Simulation summary

hybrid DFT (HSE06) run on Al₂O₄V (C2) finished: calculated least direct gap = 2.17 eV, density = 4.20 g/cm³, energy above competing phases = 19 meV/atom
hybrid DFT (HSE06) run on O₇RuY₃ (C222₁) finished: calculated least direct gap = 2.45 eV
DFT (r2SCAN) run on O₅Ta₂Zn (Cmcm) finished: calculated least direct gap = 0.52 eV
DFT (r2SCAN) run on Sr3P2Se8 (P1) finished: calculated least direct gap = 2.09 eV
hybrid DFT (HSE06) run on CuNaNi₃O₈ (R3̄m) finished: calculated least direct gap = 2.77 eV, density = 4.19 g/cm³, energy above competing phases = 166 meV/atom
hybrid DFT (HSE06) run on Br₆CaCd₂ (P3̄1m) finished: calculated least direct gap = 4.03 eV, calculated band gap with spin-orbit coupling = 3.91 eV
hybrid DFT (HSE06) run on Cu₂O₅Ru (P1) finished: calculated least direct gap = 1.67 eV, density = 6.08 g/cm³
hybrid DFT (HSE06) run on FNSSrZr (P4/nmm) finished: calculated least direct gap = 2.46 eV, calculated band gap with spin-orbit coupling = 2.42 eV
hybrid DFT (HSE06) run on AsISr₂ (R3̄m) finished: calculated least direct gap = 2.34 eV
hybrid DFT (HSE06) run on Cs₄SiTe₄ (P4̄3m) finished: calculated least direct gap = 2.41 eV
hybrid DFT (HSE06) run on CuAlTe2 (I-42d) finished: calculated least direct gap = 2.27 eV [experiment: band gap 2.06 eV (approximate)]
DFT (r2SCAN) run on potassium cyanide (KCN) (P4mm) finished: calculated least direct gap = 5.12 eV
r²SCAN+U run on O₅Ti₂Y (C2/c) finished: calculated least direct gap = 1.53 eV
hybrid DFT (HSE06) run on Be₃₇P₂₆Si₅ (C222) finished: calculated least direct gap = 1.30 eV
r²SCAN+rVV10 run on FeIn₂Se₆Si (P1) finished: calculated least direct gap = 0.54 eV
r²SCAN+U run on O₄SrTi₃ (C2/m) finished: calculated least direct gap = 0.47 eV
hybrid DFT (HSE06) run on PbSnTe₂ (P4/mmm) finished: calculated least direct gap = 0.28 eV
r²SCAN+rVV10 run on InMg₄PSe₄ (P6₃mc) finished: calculated least direct gap = 1.94 eV
hybrid DFT (HSE06) run on SrCu2S2 (I41/amd) finished: calculated least direct gap = 3.07 eV, calculated band gap with spin-orbit coupling = 3.06 eV
PBE0 run on Li2AgF6 (P42/mnm) finished: calculated least direct gap = 3.12 eV, density = 3.78 g/cm³, energy above competing phases = 51 meV/atom
DFT (r2SCAN) run on AlGeN₃Zn (Pna2₁) finished: calculated least direct gap = 2.94 eV
DFT (r2SCAN) run on Cu₂O₅Si (P2₁) finished: calculated least direct gap = 0.33 eV
DFT (r2SCAN) run on AlBa₂MnN₃ (P1̄) finished: calculated least direct gap = 0.84 eV
hybrid DFT (HSE06) run on Bi₂Mg₈Te₅ (C2) finished: calculated least direct gap = 2.23 eV